First-principles data

Formula  Symmetry  System  Functional  Result
Ba2Pd6SiAs  R-3m  neutral antisite Si on the Pd sublattice (Si_Pd), 30-atom supercell, referenced to the pure elements  DFT (PBEsol)  formation enthalpy 0.75 eV
ordered Cd0.25Zn0.75Se0.75Te0.25  P3m1  -  HSE06 hybrid DFT  lattice parameter along the a axis 4.162 Å; c-axis length 13.84 Å; mass density 5.382 g/cm³; mean nearest-neighbor separation 2.528 Å; separation of the closest pair of atoms 2.474 Å